First-principles data

Q: What does r2SCAN+D4 give for the neutral V$_{O}$ defect in zinc gallium oxide (Zn$_3$GaO$_4$) (space group I$\bar{4}$2m) (supercell of 32 atoms)?
A: The density of states within about 0.4 eV of the Fermi level is 0.086 states/eV per atom.

Task: estimate the MACE-MPA-0 (machine-learned potential) result for Cs4AcY3Te8 (space group C2/m).
Answer: bulk modulus 26 GPa

Task: estimate the r²SCAN result for a (11$\bar{2}$0) slab of Ru-Ni-Cu compound RuNi$_2$Cu$_2$ (space group R$\bar{3}$m) (slab thickness = 5.1 Å).
Answer: work function 4.40 eV

Q: What does GGA-PBEsol give for CuLiY$_2$Ba$_2$Se$_6$ (space group Pm)?
A: The density is 5.235 g/cm³, the mean distance to the nearest neighbour is 2.724 Å, the lattice constant a is 8.686 Å, the lattice constant b is 4.139 Å, the lattice constant c is 9.114 Å and the β of the conventional cell is 105.2 °.

Task: estimate the rVV10 result for the neutral V$_{Sb}$ defect in ordered BiSbSe$_{0.5}$Te$_{2.5}$ (space group C2/m) (supercell of 40 atoms) (remark: doubtful).
Answer: net spin moment of the cell 0.266 μB and largest spin moment on one atom 0.040 μB

Q: What does r²SCAN give for the Mg-Sc-Sn compound MgSc$_2$Sn$_2$ (space group P4/mbm)?
A: The lattice constant a is 7.445 Å and the lattice constant c is 4.204 Å.

Q: What does GGA-PBEsol give for Se substituting for Br in a sheet of ScBr3 (16.7% Se)?
A: The net spin moment of the cell is 1 μB and the largest spin moment on one atom is 0.577 μB.

Task: estimate the MS-PBEl result for the Pb$_{Mg}$ defect (6-fold site) in Sr-Mg compound SrMg$_5$ (space group P6/mmm) (3.33% Pb-doped).
Answer: density of states within about 0.4 eV of the Fermi level 0.523 states/eV per atom

Q: What does DFT-LDA give for the (11-20) surface of Al2NP (space group R3m) (8.7 Å film)?
A: The calculated band gap is 0.72 eV.

Q: What does r²SCAN give for the Se$_{P}$ defect in ordered CaNi$_2$P$_{0.5}$As$_{1.5}$ (space group P$\bar{4}$m2) (1 of 4 replaced)?
A: The density of states within about 0.4 eV of the Fermi level is 0.555 states/eV per atom.

Task: estimate the r²SCAN result for In substituting for Pd in SrPdAgGe2 (space group I-4m2) (1 in 5).
Answer: substitution energy 0.52 eV

Task: estimate the MACE-MPA-0 (machine-learned potential) result for the Si$_{As}$ defect in ordered GaP$_{0.5}$As$_{0.25}$Sb$_{0.25}$ (space group P222$_1$) (1 of 4 replaced).
Answer: substitution energy 0.93 eV